Simulation summary

rhombohedral InSbSe3 (R3m, rhombohedral), -0.75% biaxial strain in the (0001) plane | rVV10 | harmonic mean of the directional hole effective masses 0.370 mₑ | ΔE vs. the undeformed cell 0.837 meV/atom | mean in-plane stress σ_∥ (positive = tensile) -0.662 GPa
ordered W0.5Mo0.5SSe, 2D sheet, +1.5% biaxial strain in its plane | GFN1-xTB (tight binding) | harmonic mean of the directional hole effective masses 1.394 mₑ | ΔE vs. the undeformed cell 4.845 meV/atom | mean in-plane stress (σ_xx + σ_yy)/2 (negative in compression) 1.621 N/m
orthorhombic CuScSiO4 (I212121, orthorhombic), at 3 GPa | GGA-PBEsol | harmonic mean of the directional hole effective masses 2.970 mₑ
orthorhombic ordered Sn0.5Ge0.5Se (Pmc21, orthorhombic), +1% uniaxial strain along [100] | rev-vdW-DF2 | harmonic mean of the directional hole effective masses 0.362 mₑ | ΔE vs. the undeformed cell 0.364 meV/atom | uniaxial stress (tension positive) 0.471 GPa
monoclinic ordered CuIn0.75Ga0.25O2 (P2/m, monoclinic) | r2SCAN meta-GGA (remark: doubtful) | harmonic mean of the directional hole effective masses 2.820 mₑ
orthorhombic lead chloride | GLLB-SC | harmonic mean of the directional hole effective masses 1.733 mₑ
InGaAlN3 (Imm2), +1.2% biaxial strain in the (001) plane | GGA-PBEsol | harmonic mean of the directional hole effective masses 0.366 mₑ | ΔE vs. the undeformed cell 2.176 meV/atom | mean in-plane stress σ_∥ (positive = tensile) 2.411 GPa
tetragonal magnesium tungstate (I41/amd, tetragonal) | GGA-PBE | harmonic mean of the directional hole effective masses 3.220 mₑ
hexagonal cadmium sulfide (P63mc, hexagonal) | GGA-PBE | harmonic mean of the directional hole effective masses 0.307 mₑ; vs measured: CdS (wurtzite, P63mc): hole mass 0.8 m_e
orthorhombic InAl2PAs2 (Imm2, orthorhombic) | DFT-LDA | harmonic mean of the directional hole effective masses 0.217 mₑ
h-boron nitride, at 3 GPa | r2SCAN meta-GGA (remark: doubtful) | harmonic mean of the directional hole effective masses 0.933 mₑ
orthorhombic SrTiO2Se (Pmm2, orthorhombic) | GGA-PBEsol | harmonic mean of the directional hole effective masses 0.325 mₑ